Compound; Space group; Case; Theory; Average Fe–O bond length [angstrom]; Average Ti–O bond length [angstrom]
FeTiO3; R-3c; disordered solid solution; r2SCAN+U; 2.14; 2.00